Calculated properties

- tetragonal Pd<sub>6</sub>InSb (space group P4/mmm, no. 123): WC (remark: doubtful: it includes the strain energy of another functional's geometry) formation energy -0.42 eV per atom
- tetragonal RbKSc<sub>2</sub>As<sub>2</sub>O (space group I4mm, no. 107): revTPSS (remark: doubtful: it includes the strain energy of another functional's geometry) formation energy -1.55 eV per atom
- trigonal WVSSe<sub>2</sub>Te (space group P3m1, no. 156): SevenNet-l3i5 (machine-learned potential) (remark: doubtful: it includes the strain energy of another functional's geometry) formation energy -0.52 eV per atom
- monoclinic ordered KBr<sub>0.8</sub>I<sub>0.2</sub> (space group C2/m, no. 12): r²SCAN formation energy -2.02 eV per atom